Formula; Symmetry; System; Functional; Remark; Total magnetic moment per atom [μ_B/atom]
TmMn2Ge2; No. 139; -; DFT (PBEsol); -; 1.08
Mg4NiO5; C2/m; (100) surface, 12.8 Å film; vdW-DF2; -; 0.21
FeRhNi2(100) slab; No. 139; film thickness 8.9 Å; HSE12s; -; 1.58
Mn2GeBr6; No. 12; 2D form, 2L; HSE06 hybrid DFT; -; 1.11
MnCo4Ni2; Cm; -; DFT (PBEsol); -; 0.92
TiNbI6; No. 12; -; HSE06+D3(BJ); -; 0.12
ZrRuFeSn(110) slab; No. 216; film thickness 4.4 Å; DFT (PBEsol); -; 0.34
Fe6PtNi2; No. 12; -; r2SCAN meta-GGA; -; 2.06
WCo3(100) slab; No. 59; film thickness 8.1 Å; DFT (PBEsol); -; 0.43
CsCo2S2; I4/mmm; -; TM; -; 0.34
Fe2CrMn; Immm; -; AM05; -; 1.20
FeF2; -; (001)-cut slab, ca. 10 Å thick, outermost fluorine exchanged for hydrogen; r2SCAN meta-GGA; -; 1.33
IrNiO4(110) slab; No. 109; film thickness 8.8 Å; HSE06 hybrid DFT; -; 0.17
VRu3Ge2; No. 123; -; HSE06 hybrid DFT; -; 0.18
Mn2GeI6; No. 162; -; LDA+U; not the ground state; 1.11
MgLu2Ni9; R3m; -; r2SCAN meta-GGA; doubtful; 0.25
Ni4Cu; I4/m; (110) surface, 11.7 Å film; BEEF-vdW; -; 0.45
Co8Si(110) slab; No. 139; film thickness 15.6 Å; DFT (PBEsol); -; 1.27
CoPtNi2; P4mm; (110) surface, 3.7 Å film; HSE06 hybrid DFT; -; 1.11
Mn2V2Cr3Ru; No. 47; -; AM05; doubtful; 0.22
Ni7Li4Cu; Pm; -; r2SCAN meta-GGA; -; 0.27
Ba6Ru2N6O; No. 148; -; EV93; -; 0.13
Sc3Co2Pd(110) slab; No. 123; film thickness 4.4 Å; r2SCAN+rVV10; -; 0.21
Fe3Co4Ge2(0001) slab; No. 164; film thickness 14.8 Å; r2SCAN meta-GGA; -; 1.62
ScU3Cu8Si8; I4mm; -; r2SCAN meta-GGA; -; 0.37
TiMoAl4(001) slab; No. 74; film thickness 12.1 Å; DFT (PBEsol); -; 0.00
Ba2CoN2(010) slab; No. 12; film thickness 5.6 Å; HISS; -; 0.60
CaRuO3; No. 167; -; HSE06 hybrid DFT; doubtful; 0.40
W2Co3Pt4; No. 12; -; PBEsol+SOC; -; 0.30
PuCl3(0001) slab; No. 176; film thickness 10.4 Å; DFT (PBEsol); -; 1.25
CsNiC2N2Br; No. 139; -; DFT (PBEsol); -; 0.14
FeCoPtNi; I-4m2; (100) surface, 7.3 Å film; DFT (PBEsol); -; 1.45